rev-vdW-DF2 gives the band of the O-H stretch of OH bonded to Ga (one mode per cell) at the reacting site after the step Ga-O-H* + HfCl4 → Ga-O-HfCl3* + HCl (earlier: GaMe3 binds at O-H and loses Me as CH4, then H2O replaces the grafted group's Me with OH, releasing CH4 (twice)) on α-cristobalite SiO₂(101) surface with 4.9 single silanol groups per nm² (cell area 1.6 nm²) (remark: such values missed their lab check in r2SCAN+rVV10; the product may have lower forms) a harmonic frequency of 3703 cm^-1.